Computed values

ZnO:Hf (P6_3mc, N_Hf = 8.8×10²⁰ cm⁻³, substitutional on 2.08% of the Zn sublattice), periodic array of neutral dopants, at the undoped r2SCAN lattice, site symmetry 3m by r2SCAN (remark: not checked against measurements) => mean bond distance between the hafnium atom and its first neighbours 1.961 Å, min. NN distance of Hf 1.959 Å, maximum nearest-neighbour distance of Hf 1.965 Å, magnitude of the Hf off-centring from the lattice site 0.06 Å, mean undoped-host bond length at the substitution site 1.973 Å